Calculated properties

We ran LAK on r²SCAN geometries on an O atom (bonded to 2 In and 1 Zn; 3.65 Å from the defect) at interstitial H (charge -1; as H on metal; nearest metals In at 1.9 Å, In at 2.0 Å, Ga at 2.7 Å, In at 3.1 Å and Zn at 3.2 Å) in amorphous In-Ga-Zn oxide (In:Ga:Zn = 2:3:1) (remark: such values missed their lab check; a learned potential made the glass; usually not the lowest form at this charge; includes a lasting rearrangement of the glass) and found that its C_Q(¹⁷O) is 2.95 MHz.

When gaseous BCl3(OMe2) (name: trichloro(dimethyl ether)boron) is calculated with G0W0@ωB97X-D3(BJ)//ωB97X-D3(BJ), the vertical ionization energy from occupied level 7 (counted from the HOMO, degenerate levels as one) is 14.3 eV, the vertical ionization energy from occupied level 8 (counted from the HOMO, degenerate levels as one) is 15.1 eV, the vertical ionization energy from occupied level 9 (counted from the HOMO, degenerate levels as one) is 15.8 eV, the vertical ionization energy from occupied level 10 (counted from the HOMO, degenerate levels as one) is 16.4 eV, the vertical ionization energy from occupied level 11 (counted from the HOMO, degenerate levels as one) is 18.1 eV and the vertical ionization energy from occupied level 12 (counted from the HOMO, degenerate levels as one) is 18.1 eV.

We ran LAK on r²SCAN geometries on an O atom (bonded to 2 Ga and 1 Zn at 1.81 to 2.04 Å) in amorphous GaZnO_x (Ga/Zn = 2/1) (quenched structure 8, no defects) (remark: such values missed their lab check; a learned potential made the glass) and found that its C_Q(¹⁷O) is 4.86 MHz.

We ran r²SCAN+rVV10 on one O atom on free-standing monolayer h-BN with a four-atom hole (one N and its three neighbours) whose 6 rim atoms are replaced by O (at the point of landing) and found that its highest harmonic normal-mode frequency of the guest with all host atoms fixed is 758 1/cm, its wavenumber of the guest's 2nd highest vibration in the harmonic approximation (sheet immobilised) is 677 1/cm and its 3rd largest harmonic wavenumber from the guest-only partial Hessian (sheet fixed) is 406 1/cm.

When AlH₃Br on aluminum-terminated D0₂₃-structured ZrAl₃(110) is calculated with RPBE//rev-vdW-DF2 (remark: the same calculation in rev-vdW-DF2 missed its lab check; some starts fell apart, so it may be short-lived), the E_f [reference phases: Al(s), HBr(g), H₂(g)] is -1.78 eV.

When a Zn atom (neighbours O at 1.88, 1.91, 2.02 and 2.41 Å; nearest metal Zn at 2.77 Å; 2.28 Å from the defect) at an O vacancy (charge +2; the missing O was bonded to 2 In and 2 Zn; nearest metals Zn at 2.3 Å, Zn at 2.3 Å, In at 2.7 Å, In at 3.0 Å and Zn at 3.0 Å) in amorphous InZnO_x (In/Zn = 1/2) is calculated with LAK on r²SCAN geometries (remark: such values missed their lab check; a learned potential made the glass), the ⁶⁷Zn quadrupolar coupling constant C_Q is 45.0 MHz and the EFG asymmetry parameter η is 0.70.

We ran RPBE on a Nb adatom on Ir(100) (remark: the same calculation in r2SCAN+rVV10 missed its lab check on barriers) and found that its ΔE_hop, easy direction is 1.186 eV and its surface exchange barrier is 1.135 eV.

We ran harmonic transition-state theory on rev-vdW-DF2 on the reaction Al(hfac)(CH3)2* → Al(hfac)(CH3)* + CH3* on Al/Cu-terminated η2-CuAl(001) (axes b < c < a) (hfac: hexafluoroacetylacetonate) (remark: this method missed its lab check on barriers) and found that its 200 °C forward rate constant, log10(k/s⁻¹) is 6.7, its 300 °C forward rate constant, log10(k/s⁻¹) is 7.8, its 400 °C forward rate constant, log10(k/s⁻¹) is 8.6, its log10 of the backward rate constant in site⁻¹ s⁻¹ at 300 °C and unit coverages is 1.8 and its log₁₀ of the surface reaction probability per collision from the gas phase at 300 °C is 0.0.

When an O atom (bonded to 3 Si at 1.75 to 1.87 Å; 1.7 Å from the defect's centre; 4.4 Å into the amorphous SiO2 from the interface) at an O vacancy (charge +2; 5.7 Å into the amorphous SiO2 from the interface) in a stack of orthorhombic Hf0.5Zr0.5O2(100) on amorphous SiO2 is calculated with PBEsol ΔSCF on HSE06 geometries (remark: atoms' shifts narrowly missed their lab check; one small model of the interface; the alloy is an ordered stand-in; includes a wider rearrangement of the stack), the defect-induced shift in the O 1s binding energy of the same atom is 2.56 eV, the O 1s chemical shift due to initial-state effects, relative to the same atom in the defect-free system is 3.04 eV and the screening part of the defect-induced O 1s core-level shift (same atom, with vs. without the defect) is -0.48 eV.

We ran HSE06 on r²SCAN+rVV10 geometries on wurtzite GaN alloyed with Li and Ti at 12.5% and 25% of the cation sites, respectively (zero pressure, one Ga₃₀Ti₁₂Li₆N₄₈ SQS) (remark: this method missed its lab check) and found that its computed band gap E_g (counting any defect levels) is 2.32 eV.

When the etch step (*Si)2(*SiH)Si• + CF3I(g) → (*Si)2(*SiH)SiI + CF3(g) (the dangling bond taking I from CF3I) on (2×1) Si(100) with one hydrogen atom chemisorbed on each atom of the surface dimers (A_cell = 1.18 nm²) is calculated with r²SCAN+rVV10, the new Si-I bond length in the product is 2.48 Å.

We ran r²SCAN+rVV10 on an orthorhombic (Pca2_1) Hf₀.₅Zr₀.₅O₂(001) ferroelectric capacitor with O-terminated IrO₂(100) electrodes at zero bias (8 cation planes thick, ordered alloy, rutile IrO2 strained to fit the film, abrupt single-domain model, polarization counted from cubic fluorite, with 1/2 O removed for each outermost cation at its top interface, polarized away from the top interface, at the interface that the polarization points away from) (remark: not checked against measurements; the film reconstructed here) and found that its interfacial Hf–O contact density (Hf in the film, O in the electrode) is 5.0 per nm², its minimum Hf(film)–O(electrode) interatomic distance d_min is 2.10 Å, its average contact length d_avg from hafnium in the film to oxygen in the electrode is 2.13 Å, its interfacial Hf–Ir contact density (Hf in the film, Ir in the electrode) is 7.6 per nm², its minimum Hf(film)–Ir(electrode) interatomic distance d_min is 2.76 Å and its average contact length d_avg from hafnium in the film to iridium in the electrode is 3.29 Å.

We ran transition-state theory on RPBE with r²SCAN+rVV10's prefactor on an isolated Ir adatom on Ag(111) under 3% biaxial compressive strain (remark: not checked against measurements; functionals disagree on its spin; only a scale, as the barrier is under 3 kT) and found that its jump rate per path along the easiest diffusion direction at 100 °C is 7.7e+10 s⁻¹, its jump rate per path along the easiest diffusion direction at 250 °C is 1.8e+11 s⁻¹ and its jump rate per path along the easiest diffusion direction at 400 °C is 2.9e+11 s⁻¹.

When Ag on Zn's site next to a vacancy of Zn in wurtzite ZnO (P63mc) (charge 0, spin 1/2, about Cs symmetry, nucleus: Zn with 4 O at 1.97 to 1.98 Å, 2.99 Å from the atom with the most spin) is calculated with DD-PBE0 on HSE06 geometries, the ⁶⁷Zn quadrupolar coupling constant C_Q is -0.70 MHz and the N↑ − N↓ in the atom's Voronoi cell is -0.003 electrons.

We ran r²SCAN+rVV10 on the reaction H2O(g) → OH* + H* (dissociative adsorption; OH goes to the In atom and H to the N atom) at two bonded surface atoms (bare In and bare N) on clean InN(11-20) (1.40 nm² cell) and found that its length of the newly formed O-In bond in the product is 2.02 Å and its length of the newly formed H-N bond in the product is 1.02 Å.

We ran PBEsol on the Coᵢ defect in zinc-blende ZnS (ground-state configuration along the migration path) (remark: not checked against measurements) and found that its trace of the relaxation volume tensor for q = +1, E_F at the VBM is 6.8 Å3 and its defect relaxation volume in charge state +1 at E_F = E_CBM is 15.6 Å3.

We ran rev-vdW-DF2 on the reaction Ni(acac)2(g) + CH3CH(CH3)OH(g) → Ni(s) + 2 Hacac(g) + CH3C(CH3)O(g) (Hacac: acetylacetone (enol), acac: acetylacetonate) (remark: this method missed its lab check, putting depositions too far uphill) and found that its electronic energy of reaction is 0.18 eV, its reaction free energy at 200 °C with each gas at 1 bar is -0.92 eV, its reaction free energy at 300 °C with each gas at 1 bar is -1.12 eV and its reaction free energy at 400 °C with each gas at 1 bar is -1.32 eV.

We ran r²SCAN on an O atom (of a hydroxyl; neighbours Zn at 2.04 Å (which has 4 O), Zn at 2.05 Å (4 O), Zn at 2.12 Å (4 O); H at 0.979 Å; 0.98 Å from the defect) at interstitial H (charge +1; as a hydroxyl; nearest metals Zn at 2.3 Å, Zn at 2.4 Å, Ga at 2.5 Å, Zn at 2.5 Å and Zn at 2.5 Å) in amorphous GaZnO_x (Ga/Zn = 1/2) (remark: such values missed their lab check; a learned potential made the glass) and found that its C_Q(¹⁷O) is -5.19 MHz and its EFG asymmetry parameter η is 0.59.

We ran ωB97M-V//ωB97X-D3(BJ) on gaseous Pt(NH2) (name: amidoplatinum) (remark: not checked against measurements) and found that its adiabatic electron affinity EA_ad is 1.35 eV.

When the reaction O-H* + O-POCl2* → (O)2POCl* + HCl (later ligand exchange; following O-H* + POCl3 → O-POCl2* + HCl; the grafted P is bonded to one O of the surface) on OH-terminated amorphous SiO₂ (4.1 OH/nm²) (in-plane supercell area 1.45 nm²) is calculated with ωB97M-V//r²SCAN+rVV10 (remark: r2SCAN+rVV10 missed its lab check on barriers; one patch of a glass that a learned potential made), the activation energy E_a is 2.07 eV and the energy barrier of the reverse surface reaction, from adsorbed products is 2.09 eV.

We ran HSE06 on r²SCAN geometries on a Ga atom (neighbours O at 1.81, 1.84, 1.86 and 1.86 Å; nearest metal Ga at 2.99 Å; 4.68 Å from the defect) at an O vacancy holding one H (charge 0; as H on metal; the missing O was bonded to 3 Ga; nearest metals Ga at 2.0 Å, Ga at 2.0 Å, Ga at 2.1 Å, Ga at 3.2 Å and Ga at 3.4 Å) in amorphous GaZnO_x (Ga/Zn = 5/1) (remark: a learned potential made the glass; it may ionize in a larger cell; this form is never the stable one in HSE06) and found that its s contribution to the local spin moment in the PAW sphere is 0.009 electrons, its n_p↑ − n_p↓ within the atomic PAW sphere is 0.004 electrons and its d contribution to the atomic spin moment inside the PAW sphere is 0.001 electrons.

When an isolated slab of 6 cation layers cleaved from bulk rutile TiO₂ (P42/mnm) along the (110) plane (p(2×1), clean surfaces, 2 Al on Ti sites plus 1 O vacancy per 38 Å², dopants one cation layer below the surface) is calculated with r²SCAN+rVV10 (remark: not checked against measurements), the mean change on doping in the bond vectors of cation layer 1, counted from the face near the dopants is 0.09 Å, the mean change on doping in the bond vectors of cation layer 2, counted from the face near the dopants is 0.54 Å, the mean change on doping in the bond vectors of cation layer 3, counted from the face near the dopants is 0.08 Å, the mean change on doping in the bond vectors of cation layer 4, counted from the face near the dopants is 0.03 Å, the mean change on doping in the bond vectors of cation layer 5, counted from the face near the dopants is 0.01 Å and the mean change on doping in the bond vectors of cation layer 6, counted from the face near the dopants is 0.00 Å.

We ran RPBE on rescaled r²SCAN geometries on a freestanding 1.47 nm (100) film of AlCu₃ (Pmmn) (7 atomic planes, setting with b longer than a, at 300 K, conduction along [010]) (remark: not checked against measurements) and found that its ballistic conductance per unit width G/W is 16.8 G₀/nm, its area-specific ballistic conductance G_bal/A is 0.869 ×10¹⁵ S/m², its conductance per unit cross section relative to bulk in the ballistic limit is 0.912 and its CRTA conductivity divided by the bulk value at identical τ is 0.785.

When monoclinic (P21/c) HfO₂ where Y and Ge occupy 12.5% and 6.25% of the cation sites and compensating vacancies occupy 3.12% of the O sites (zero pressure, one Hf₂₆Y₄Ge₂O₆₂ SQS) is calculated with r²SCAN+rVV10, the crystallographic density is 9.187 g/cm^3 and the effective frequency of the polar phonons is 338 1/cm.

We ran r²SCAN+rVV10//rev-vdW-DF2 on the elementary step BH₂OC(CH₃)(CHC(CH₃)(O))(ads) → acac(ads) + BH₂(ads) on the Ru(10-11) surface (acac: acetylacetonate) (remark: the same calculation in rev-vdW-DF2 missed its lab check; a lower, chelated state may have been missed) and found that its activation energy from the adsorbed reactant is 0.79 eV.

We ran DD-PBE0 on HSE06 geometries on the Hf_Al-O_N associate in wurtzite aluminum nitride (P6₃mc) (charge -1, spin 1/2, about Cs symmetry, nucleus: Hf with 1 O at 2.08 Å and 4 N at 2.09 to 2.84 Å, part of the defect and with the most spin) (remark: hardly checked against measurements for such a metal; the orbital term is left out, and may be large; the isotropic part lacks core polarization) and found that its ¹⁷⁷Hf Fermi contact hyperfine interaction is 10.3 MHz and its ¹⁷⁷Hf dipolar HFC A_dip (A∥ = A_iso + 2A_dip) is -12.0 MHz.

When an O atom (bonded to 3 In and 1 Zn; 3.07 Å from the defect) at an O vacancy holding one H (charge -1; as H on metal; the missing O was bonded to 1 In, 1 Ga and 2 Zn; nearest metals Zn at 1.6 Å, Ga at 1.7 Å, Zn at 2.0 Å, In at 2.6 Å and Zn at 3.2 Å) in amorphous In-Ga-Zn oxide (In:Ga:Zn = 4:2:3) is calculated with r²SCAN (remark: not checked against measurements; a learned potential made the glass; it may ionize in a larger cell; metals trap two of the electrons, and in HSE06 such forms are almost never as stable as charge +1; without the cell's charged background, about 0.2 eV higher per unit of positive charge; with the core hole its sign may differ), the O 1s XPS binding energy shift (initial-state approximation) referenced to the mean of all O sites in the defect-free film is -0.49 eV and the initial-state O 1s core-level shift (CLS) from the same atom's binding energy in the pristine structure is -0.14 eV.

We ran optB88-vdW//rev-vdW-DF2 on the reaction 3 MoF5(g) + 6 SiH3CH3(g) → Mo3Si(s) + 5 SiF3CH3(g) + 9 H2(g) + CH3(g) (remark: this method missed its lab check, putting depositions too far uphill) and found that its electronic energy of reaction is -17.26 eV, its reaction free energy at 200 °C with each gas at 1 bar is -19.86 eV, its reaction free energy at 300 °C with each gas at 1 bar is -20.34 eV and its reaction free energy at 400 °C with each gas at 1 bar is -20.84 eV.

We ran r²SCAN+rVV10 on the ligand transfer F* + SiCl2(CH3)2 → Cl* + SiFCl(CH3)2, which hands Cl to a top Zn atom (originally bonded to 5 F) on ZnF2(110) (1.65 nm² cell) (remark: this method missed its lab check on barriers; a more strongly bound state lies off this path) and found that its maximum energy climb along the path through desorption, from any state to a later one is 0.89 eV.

We ran ωB97M-V/SMD//B3LYP-D4 on the aqueous oxidation of the Ge-Ge bond of Ge(GeH3)(OH)2-GeH3 (a cluster model of germanium) by peracetic acid (3 further explicit waters, etchant at 1 mol/L, multistep oxidation) (remark: this method missed its lab check; probably too high, as this functional overestimates saddles with a long O-O bond) and found that its electronic energy of the second transition state relative to the separated reactants (2 Ge-O bonds form, Ge-Ge breaks and O-O breaks) is 41.3 kJ/mol.

We ran PW6B95-D3(BJ)//ωB97X-D3(BJ) on the vapor-phase conversion of HfCl₄ to Hf((CH₃)₃CNH)Cl₃ by protonolysis with (CH₃)₃CNH₂ (byproduct HCl) (remark: the same calculation in ωB97M-V missed its lab check on transition metals' reaction enthalpies) and found that its reaction enthalpy ΔH_r (298 K) is 62.4 kJ mol⁻¹.

We ran LAK on r²SCAN geometries on an O atom (bonded to 3 Ga at 1.85 to 2.06 Å) in amorphous 1:4:1 indium-gallium-zinc oxide (quenched structure 7, no defects) (remark: such values missed their lab check; a learned potential made the glass) and found that its C_Q(¹⁷O) is 4.76 MHz.